Simulation summary

When the reaction O-SiH(NMe2)2* + O3 → O-SiH(NMe2)(NMeCH2-OOOH)* (oxidant's insertion; following O-H* + SiH(NMe2)3 → O-SiH(NMe2)2* + HNMe2; the grafted Si is bonded to one O of the surface) on α-cristobalite SiO2(101) with 4.9 single silanols per nm² (1.63 nm² cell) is calculated with r²SCAN+rVV10 (remark: not checked against measurements; a higher saddle may lie on the way; one determinant describes ozone poorly; the saddle covers only a later part of the step; the saddle covers only part of the step; the saddle may be that of another motion), the barrier for the reverse reaction is 0.86 eV.